Simulation summary

Q: What does r²SCAN+rVV10 give for pseudomorphic Nb on bare TiN(111), ending in Ti (3 monolayers) (remark: the slab's magnetism may be an artefact)?
A: The work function is 4.65 eV, the shortest distance between the first layer and substrate Ti atoms is 2.84 Å, the net Bader charge per atom of the first layer is -0.32 e, the abs(μ_spin) per atom (Hirshfeld, top layer) is 0.00 μB and the surface d-band center vs. EF, top layer is 0.92 eV.

Q: What does rev-vdW-DF2//r²SCAN+rVV10 give for O/Al(100) with 3.1 O atoms nm⁻² adsorbed on the originally clean surface (surface unit cell of 1.27 nm²) (remark: a rebuilt layer, which a real surface needn't reach; r2SCAN+rVV10 missed its lab check on level shifts)?
A: The work function is 4.32 eV and the change in work function from the unmodified surface is -0.12 eV.

Q: What does rev-vdW-DF2 give for a layer of adsorbed CH₃ on Si/Ti-terminated C54-phase TiSi₂(131) (lattice parameters a < b < c) (1.11 nm² surface supercell)?
A: The Φ at 7.2 adsorbates per nm² is 3.72 eV, the average Bader charge per adsorbate at a coverage of 7.2 nm⁻² is -0.64 e, the Φ at 8.1 adsorbates per nm² is 4.02 eV, the average Bader charge per adsorbate at a coverage of 8.1 nm⁻² is -0.61 e, the Φ at 9.0 adsorbates per nm² is 4.00 eV and the average Bader charge per adsorbate at a coverage of 9.0 nm⁻² is -0.61 e.

Task: estimate the rev-vdW-DF2 result for the CH₃-covered Si-terminated (101̄1) surface of hexagonal MoSi₂ (1.07 nm² surface supercell).
Answer: Φ at 5.6 adsorbates per nm² 4.08 eV and average Bader charge per adsorbate at a coverage of 5.6 nm⁻² -0.63 e

Task: estimate the r²SCAN+rVV10 result for TiN(100) from a bare start, with 11.2 N per nm² substituted, each by 2 O (surface unit cell of 0.71 nm²) (remark: a rebuilt layer, which a real surface needn't reach).
Answer: work function 3.69 eV and change in work function from the unmodified surface 0.88 eV

Q: What does rev-vdW-DF2 give for the F* adlayer on NiSi(010) (Ni/Si termination, b < a < c) (1.16 nm² surface supercell) (remark: at best metastable in rev-vdW-DF2; lies above a mixture of thinner and denser layers in rev-vdW-DF2)?
A: The Φ at 7.8 adsorbates per nm² is 6.41 eV, the average Bader charge per adsorbate at a coverage of 7.8 nm⁻² is -0.84 e, the Φ at 8.7 adsorbates per nm² is 6.30 eV and the average Bader charge per adsorbate at a coverage of 8.7 nm⁻² is -0.84 e.

Q: What does rev-vdW-DF2 give for surface-bound CH₂CHCH₂ on the (110) facet of molybdenum (1.12 nm² surface supercell) (remark: a forced packing, past saturation)?
A: The Φ at 6.2 adsorbates per nm² is 3.88 eV, the average Bader charge per adsorbate at a coverage of 6.2 nm⁻² is -0.65 e, the Φ at 7.1 adsorbates per nm² is 3.69 eV and the average Bader charge per adsorbate at a coverage of 7.1 nm⁻² is -0.59 e.

Q: What does rev-vdW-DF2//r²SCAN+rVV10 give for initially bare RuAl(110), after adsorbing 1.0 N per nm² (1.00 nm² cell) (remark: r2SCAN+rVV10 missed its lab check on level shifts; r2SCAN+rVV10's magnetism here may be an artefact)?
A: The work function is 5.05 eV and the change in work function from the unmodified surface is 0.12 eV.

Task: estimate the PBEsol result for a free-standing (111) slab, 0.41 nm thick, of CoAl [Pm3̄m, No. 221] (5-layer slab, Al-terminated on both sides) (remark: this method missed its lab check on elements' work functions).
Answer: work function 4.61 eV

Q: What does r²SCAN+rVV10 give for a pseudomorphically strained Au thin film on an adsorbate-free TiC(100) substrate (3-monolayer film)?
A: The work function is 5.26 eV, the shortest distance between the first layer and substrate C atoms is 2.14 Å, the net Bader charge per atom of the first layer is -0.11 e, the abs(μ_spin) per atom (Hirshfeld, top layer) is 0.00 μB and the surface d-band center vs. EF, top layer is -3.32 eV.

Q: What does rev-vdW-DF2 give for Cp adsorbates on NbSi₂(101̄2) with Si termination (2.05 nm² surface supercell)?
A: The Φ at 3.9 adsorbates per nm² is 3.90 eV, the average Bader charge per adsorbate at a coverage of 3.9 nm⁻² is -0.66 e, the Φ at 4.4 adsorbates per nm² is 4.05 eV, the average Bader charge per adsorbate at a coverage of 4.4 nm⁻² is -0.69 e, the Φ at 5.9 adsorbates per nm² is 3.92 eV and the average Bader charge per adsorbate at a coverage of 5.9 nm⁻² is -0.65 e.

Q: What does rev-vdW-DF2 give for atomic C adlayer on Ru(101̄5) (1.35 nm² surface supercell) (remark: lies above a mixture of thinner and denser layers in rev-vdW-DF2)?
A: The Φ at 5.9 adsorbates per nm² is 5.63 eV and the average Bader charge per adsorbate at a coverage of 5.9 nm⁻² is -0.67 e.

Q: What does r²SCAN+rVV10 give for a pseudomorphic Ti film on Os(0001) (2-monolayer film)?
A: The work function is 4.37 eV, the shortest distance between the first layer and substrate Os atoms is 2.65 Å, the abs(μ_spin) per atom (Hirshfeld, top layer) is 1.05 μB and the surface d-band center vs. EF, top layer is 1.35 eV.

Task: estimate the r²SCAN+rVV10 result for initially bare Cu(110), after adsorbing 8.4 F per nm² (0.72 nm² cell) (remark: this method missed its lab check on level shifts).
Answer: work function 7.11 eV and change in work function from the unmodified surface 2.56 eV

Q: What does r²SCAN+rVV10 give for a pseudomorphically strained Pd thin film on an adsorbate-free TaC(100) substrate (film thickness 1 ML)?
A: The work function is 4.24 eV, the shortest distance between the first layer and substrate C atoms is 1.99 Å, the net Bader charge per atom of the first layer is -0.20 e, the abs(μ_spin) per atom (Hirshfeld, top layer) is 0.00 μB and the surface d-band center vs. EF, top layer is -2.23 eV.

Q: What does r²SCAN+rVV10 give for a pseudomorphic Cu film on Pd(100) (film thickness 1 ML) (remark: the slab's magnetism may be an artefact)?
A: The work function is 4.57 eV, the shortest distance between the first layer and substrate Pd atoms is 2.56 Å, the net Bader charge per atom of the first layer is 0.15 e, the abs(μ_spin) per atom (Hirshfeld, top layer) is 0.01 μB and the surface d-band center vs. EF, top layer is -1.74 eV.